N diffusion along the coincidence interface of Cu(111) with Ta-terminated trigonal Ta2N(0001), matched at 13:9 surface cells, rotated by 13.9°, Ta2N strained by -1.2% and -1.2%; RPBE (remark: the same calculation in r2SCAN missed its lab check; an idealized interface; some host atoms leave their sites in the lowest form); energy of the interstitial N above the most stable state of N there: 0.00 eV